DFT results

4H-CSi, vanadium atom occupying a Si lattice site adjacent to a Mg atom occupying a Si lattice site, 4H polytype, charge +1, spin 1, on the hexagonal site of Si and the quasi-cubic site of Si, about Cs symmetry, nucleus: C with 3 Si at 1.84 to 1.86 Å and 1 Mg at 2.13 Å, with the most spin, mean of 2 alike / PBEsol on HSE06 geometries / A_iso(¹³C): 10.7 MHz / b(¹³C) (where A∥ = a + 2b): 15.0 MHz / net spin within the atom's Voronoi cell: 0.328 electrons